DFT results

According to r2SCAN+rVV10, an upper bound, K2CdSiS4 (space group C2) has a depth of the polar well of 0.1 meV per atom and a barrier to reversing the polarisation of 0.1 meV per atom. At the r2SCAN+rVV10 level, NiMnS2 (space group R3m, #160) shows a depth of the polar well of -110.1 meV per atom and a barrier to reversing the polarisation of 23.8 meV per atom. At the r2SCAN+rVV10, an upper bound level, KCuF4 (space group Cmc21, #36) shows a depth of the polar well of 2.2 meV per atom and a barrier to reversing the polarisation of 2.2 meV per atom. At the r2SCAN, an upper bound level, Mn2FeTaO6 (space group R3) shows a depth of the polar well of 31.9 meV per atom and a barrier to reversing the polarisation of 33.4 meV per atom. According to r2SCAN, an upper bound, SrFe2O4 (space group Cm, #8) has a depth of the polar well of 2.1 meV per atom and a barrier to reversing the polarisation of 2.1 meV per atom. According to r2SCAN+rVV10, an upper bound, MnTiO3-II has a depth of the polar well of 44.2 meV per atom and a barrier to reversing the polarisation of 44.2 meV per atom. According to r2SCAN, an upper bound, SiO2N (space group R3) has a depth of the polar well of 1.7 meV per atom and a barrier to reversing the polarisation of 1.7 meV per atom.